crystal	space group	system	theory	remark	hole effective mass mh* harmonically averaged over directions [m_e]
C6H8O4	P1	pressurized to 3 GPa	r2SCAN+D3(BJ)	doubtful: the cell's symmetry or starting geometry may have kept it from a lower structure	4.104
C18H12N4	P-1	(001) in-plane biaxial strain of -1.5%	vdW-DF2	doubtful	0.869